rock-salt hafnium nitride, uniaxial strain ε = -1.2% along [111]
functional: MACE-MPA-0 (machine-learned potential)
strain energy: 1.570 meV/atom
uniaxial stress (+ tensile, − compressive): -3.650 GPa

TlInCl6 (thallium indium chloride) [C2, No. 5], ε_biax = -2.4% in the (001) plane
functional: PET-OMat-S+D3(BJ) (machine-learned potential)
strain energy: 5.103 meV/atom
avg. in-plane stress (+ = tension): -1.269 GPa

PtNi intermetallic [Pmmn, No. 59], uniaxial strain ε = -2% along [001]
functional: DFT-PBEsol
strain energy: 3.965 meV/atom
uniaxial stress (+ tensile, − compressive): -5.303 GPa

laitakarite (Bi4Se3), uniaxial strain ε = -1.2% along [0001]
functional: r2SCAN+D3(BJ)
strain energy: 0.359 meV/atom
uniaxial stress (+ tensile, − compressive): -0.316 GPa

Pb7SnSe8 [Fm-3m], -1% biaxial strain in the (001) plane
functional: GFN1-xTB (tight binding)
strain energy: 4.736 meV/atom
avg. in-plane stress (+ = tension): -3.053 GPa

Ag7Al [Fmmm], +3% shear strain between [010] and [100]
functional: GFN1-xTB (tight binding)
strain energy: 1.774 meV/atom
shearing stress (τ): 0.975 GPa

Y3Pd2In3 intermetallic [P-62m, No. 189], ε_biax = -1.6% in the (0001) plane
functional: DFT-PBEsol
remark: doubtful
strain energy: 4.432 meV/atom

yttrium oxyiodide [R-3m, No. 166], ε_biax = +1.2% in the (0001) plane
functional: SevenNet-l3i5+D3(BJ) (machine-learned potential)
strain energy: 2.512 meV/atom
avg. in-plane stress (+ = tension): 1.415 GPa

MgV2O5 (magnesium vanadium oxide) [Cmcm, No. 63], sheared by +1.12% between the [001] and [100] axes
functional: PET-OMat-S (machine-learned potential)
strain energy: 0.450 meV/atom
shearing stress (τ): 0.932 GPa

FeSbO4 [I41md], +2.4% biaxial strain in the (001) plane
functional: DFT-PBEsol
strain energy: 10.74 meV/atom
avg. in-plane stress (+ = tension): 6.251 GPa

ordered Sn0.5Ge0.5Se [R-3m, No. 166], +3% uniaxial deformation along [11-20], cell otherwise fixed
functional: PET-OMat-S (machine-learned potential)
strain energy: 5.511 meV/atom
uniaxial stress (+ tensile, − compressive): 2.295 GPa

Zn2SiO4-V [Imma], -3% biaxial strain in the (001) plane
functional: rigid-ion Morse (force field)
strain energy: 19.35 meV/atom
avg. in-plane stress (+ = tension): -11.42 GPa